Computed values

aqueous conversion of [Ir(C6H5N3)(OH)(H2O)4]²⁺ (octahedral, singlet, ligand bound by 1 ring N, protonated at ring N) to [Ir(C6H4N3)(H2O)5]²⁺ (octahedral, singlet, ligand bound by 1 ring N), balanced by liquid water; ligand, in any protonation state: benzotriazole by PBE0-D3(BJ)/SMD//B3LYP-D4 with no outer waters (remark: not checked against measurements) => standard free energy change ΔG° at 25 °C 5.5 kJ mol⁻¹
In-Zn-O in the amorphous phase (In:Zn at. ratio 1:5), Zn atom (bonded to 4 O at 1.98 to 2.04 Å), no defects, quench #3 by LAK on r2SCAN geometries (remark: such values missed their lab check; a learned potential made the glass) => ⁶⁷Zn C_Q 22.3 MHz
reaction Cu(hfac)(cod)* → Cu(CF3C(O)CC(CF3)O)(cod)* + H* on Al-terminated θ-CuAl2(001) precovered with 1.6 CH3CH(CH2)CH3 per nm², 1.83 nm² cell, cod: 1,5-cyclooctadiene, hfac: hexafluoroacetylacetonate by rev-vdW-DF2 (remark: this method missed its lab check on clean surfaces' barriers; the surface itself rearranges; an adsorbed state may be short-lived; it may split as it lands; the layer has a lower arrangement that the search missed; the layer rearranges into a lower form than its reference) => forward barrier E_a,fwd, referenced to the adsorbed reactant 2.14 eV
polar orthorhombic HfO2 (space group 29) with cation-site Y at 12.5% and compensating O vacancies on 3.12% of the O sublattice, (111) film, in-plane biaxial strain -2%, a single quasi-random Hf28Y4O62 configuration by r2SCAN meta-GGA (remark: not checked against measurements) => a-axis lattice parameter 5.210 Å, lattice constant b 5.043 Å, c lattice parameter 5.107 Å
cubic scandium oxide [Ia-3], Sc monovacancy (VSc), Sc site with O coordination number 6 and average bond distance 2.12 Å, supercell moment 1 μB for charge -2, 0 μB for charge -3 by DD-r2SCAN (remark: one charge is never the lowest (negative U)) => offset ΔQ of the potential energy curve minima for charge states -2 and -3 1.95 amu^½ Å, ΔR_max between charge states -2 and -3 0.16 Å
reaction Zn(iPr-amd)(C2H5)* → Zn(iPr-amd)* + C2H5* on Co(0001), iPr-amd: N,N'-diisopropylacetamidinate by harmonic transition-state theory on optB88-vdW//rev-vdW-DF2 (remark: the same calculation in rev-vdW-DF2 missed its lab check on barriers) => log10 of the forward rate constant in s⁻¹ at 200 °C 7.1, log10 of the forward rate constant in s⁻¹ at 300 °C 8.0, log10 of the forward rate constant in s⁻¹ at 400 °C 8.6, 300 °C reverse rate constant per site at unit coverages, log10(k/s⁻¹) 7.8, base-10 logarithm of the reactive sticking coefficient at 300 °C 0.0
Ga-Zn-O in the amorphous phase (Ga:Zn at. ratio 2:1), Ga atom (neighbours O at 1.82, 1.86 and 1.87 Å; nearest metal Ga at 2.80 Å; 1.78 Å from the defect) at an O vacancy with one H 3.6 Å away (charge 0; as H on metal; the missing O was bonded to 2 Ga and 1 Zn; the metals nearest to the vacant site are Ga at 1.6 Å, Ga at 1.8 Å, Zn at 2.1 Å, Ga at 3.2 Å and Ga at 3.3 Å) by r2SCAN meta-GGA (remark: not checked against measurements; a learned potential made the glass; this method's Ga and In couplings were 30 to 70% too small in two measured radicals; the isotropic part lacks core polarization; this form is never the stable one in HSE06) => isotropic component of the ⁶⁹Ga hyperfine coupling tensor 800 MHz, smallest-magnitude ⁶⁹Ga A-tensor principal value 747 MHz, ⁶⁹Ga hyperfine principal value (intermediate in magnitude) 749 MHz, ⁶⁹Ga hyperfine tensor eigenvalue of greatest magnitude 903 MHz
non-crystalline Al2O3 with OH, rearranged, then with added HF at an areal density of 0.9 nm⁻², recoil ejection of AlF(OH) from the surface, single trajectory, recoil energy 16.22 eV, whole AlF(OH) group kicked along the outward surface normal, 2 Al–O bonds to the surface, group's Al atom 2.05 Å below the topmost atom, 1.11 nm² cell, 0 K by r2SCAN molecular dynamics (remark: a learned potential made the glass) => PE gain (t = 68.78 fs) 10.13 eV, PE gain (t = 85.72 fs) 11.11 eV, PE gain (t = 103.72 fs) 11.27 eV